NaGe2N3 [Imm2] (gap: HSE06, wavelength: 589, thickness: 500) was studied in r2SCAN with independent particles and HSE06's gap, where absorption reaches 1 per μm (remark: by direct transitions alone, 0.32 eV above the indirect gap), where its absorption onset (α = 1 μm⁻¹) equals 2.82 eV. Within PBE+D3 with independent particles and PBE+D3's gap, where absorption reaches 1 per μm, BiSBr [Pnma] (gap: own, wavelength: 589, thickness: 500) is found to have an absorption onset (α = 1 μm⁻¹) of 1.97 eV. Within r2SCAN+rVV10 with independent particles and r2SCAN+rVV10's gap, where absorption reaches 1 per μm, the potassium tin arsenide KSnAs [P63mc] (remark: by direct transitions alone, 0.41 eV above the indirect gap) is found to have an absorption onset (α = 1 μm⁻¹) of 1.16 eV. Within r2SCAN+rVV10 with independent particles and HSE06's gap, where absorption reaches 1 per μm, the rubidium potassium phosphide RbKP3 [Fmmm] is found to have an absorption onset (α = 1 μm⁻¹) of 1.68 eV.